* CdZn3SO3 in Pm, +1.5% biaxial strain in the (001) plane, other dimensions held: GGA-PBEsol computed smallest direct gap 0.185 eV
* Ta₃CN₂ in Amm2: GGA-PBE longest distance from Ta to its first shell of neighbours 2.195 Å
* SnSe2, sheet, +1.2% biaxial strain in its plane: GGA-PBE electron affinity 5.3 eV
* ordered Ge₀.₅Si₀.₅O₂ in P2₁/c, (010) biaxial strain, ε = +2.4%: PBE+D3(BJ) computed band gap 2.2 eV
* Li₅VO₄ in Pmn2₁: PBE+U lattice constant a 7.358 Å, lattice constant b 5.100 Å, lattice constant c 5.124 Å
* ferroelectric NaNO₂: GGA-PBEsol lowest optical phonon at the zone centre (negative if imaginary) 127.6 cm⁻¹
* BaCaZr₂O₆ in Fm3̄m: PBEsol+U volume 14 Å³ per atom
* Li₂AuAgSn₂ in P6̄m2: PET-OMAD-S (machine-learned potential) volume 19 Å³ per atom
* ordered Ta₀.₇₅Nb₀.₂₅C in Pm3̄m, (001) biaxial strain, ε = +0.8%: PBE+SOC density of states at the Fermi level 0.357 states/eV per atom
* In₂B₂N₃As in Pmm2: DFT-LDA computed band gap 0.0 eV
* Sc₂H₃P₃O₉ in P6₃/m, (0001)-plane biaxial strain: +3.6%, cell clamped out of plane: SevenNet-0 (machine-learned potential) energy relative to the unstrained cell 4.711 meV/atom, mean in-plane stress, positive in tension 1.124 GPa
* RuAl₂Co in Fm3̄m: GGA-PBE volume 13 Å³ per atom